Within r2SCAN, Mg6RhAu3 in P21/m is found to have a theoretical band gap of 0.00 eV.
the calcium yttrium neptunium oxide Ca2YNpO6 in R3, rhombohedral was studied in HSE06, where its theoretical band gap equals 3.16 eV.
Within HSE06, NaTl5I6 in C2/m is found to have a theoretical band gap of 2.87 eV.
Within r2SCAN, the praseodymium scandium germanide PrScGe in I4/mmm, tetragonal (remark: 4f levels left out) is found to have a theoretical band gap of 0.00 eV.
the rubidium neptunium fluoride RbNpF6 in R-3, rhombohedral was studied in HSE06, where its theoretical band gap equals 3.52 eV.
Within r2SCAN, InGe2NbO8 in I-4m2, tetragonal is found to have a theoretical band gap of 3.59 eV.
the Ni-Rh-Ir compound NiRhIr in Imm2, orthorhombic was studied in HSE06, where its theoretical band gap equals 0.00 eV.
C5H18Cl3N5O3RuS in P21 was studied in HSE06, where its theoretical band gap equals 3.41 eV.
Within HSE06, MnCu3Te2S2 in Cmm2, orthorhombic is found to have a theoretical band gap of 0.00 eV.
Within HSE06, the lanthanum iron sulfide La2Fe2S5 in Cmc21, orthorhombic is found to have a theoretical band gap of 1.85 eV.
Within HSE06, the platinum gallium tantalum oxide PtGaTaO6 in P42nm, tetragonal is found to have a theoretical band gap of 2.78 eV.
CrTa2O5N in Pc was studied in r2SCAN+U, where its theoretical band gap equals 2.33 eV.
the Ba-Ag compound Ba3Ag8 in Immm, orthorhombic was studied in r2SCAN, where its theoretical band gap equals 0.00 eV.
Within HSE06, the sodium praseodymium erbium telluride Na2PrErTe4 in P2/m, monoclinic (remark: 4f levels left out) is found to have a theoretical band gap of 1.72 eV.
Within r2SCAN+U, the copper nickel iridium oxide CuNi2IrO6 in P1, triclinic is found to have a theoretical band gap of 0.20 eV.
the bismuth indium sulfide BiIn3S6 in P21/m, monoclinic was studied in HSE06, where its theoretical band gap equals 2.34 eV.
Within HSE06, GeSeBr2 in Pnna, orthorhombic is found to have a theoretical band gap of 2.98 eV.
Within HSE06, the cesium lithium chromium sulfide Cs2LiCrS4 in Fddd, orthorhombic is found to have a theoretical band gap of 1.17 eV.
VO2F in Pbcm, orthorhombic was studied in HSE06, where its theoretical band gap equals 4.38 eV.
ordered Mg0.75Cd0.125Zn0.125O in P4/mmm, tetragonal was studied in HSE06, where its theoretical band gap equals 2.96 eV.
C11H11N3 in C2 was studied in HSE06, where its theoretical band gap equals 2.82 eV.
Within HSE06, CrPTeS3 in C2/m, monoclinic is found to have a theoretical band gap of 1.57 eV.
the Ba-Sc-Bi compound BaScBi in I4/mmm, tetragonal was studied in HSE06, where its theoretical band gap equals 0.00 eV.
Ca2LuSbO6 in C2/m was studied in HSE06, where its theoretical band gap equals 5.53 eV.